DFT results

With optB88-vdW//rev-vdW-DF2, we obtain for CH3CHO adsorbed on Co(0001) (remark: the same calculation in rev-vdW-DF2 missed its lab check on binding energies) a harmonic free energy of adsorption at 10 Pa (200 °C) of 0.37 eV, a harmonic free energy of adsorption at 10 Pa (300 °C) of 0.64 eV and a harmonic free energy of adsorption at 10 Pa (400 °C) of 0.90 eV. Calculations on MoOF4 adsorbed on a-MoO3 with 4.1 OH/nm² (Mo native oxide model) (1.46 nm² periodic slab model) with r²SCAN+rVV10 (remark: one patch of a glass that a learned potential made) yield a change in the cell's dipole moment on adsorption (positive if its positive end points outward) of 0.01 e Å, a zero-point correction to the adsorption energy of 0.03 eV and a harmonic entropy of adsorption (250 °C, 1 bar) of -170 J/(mol K).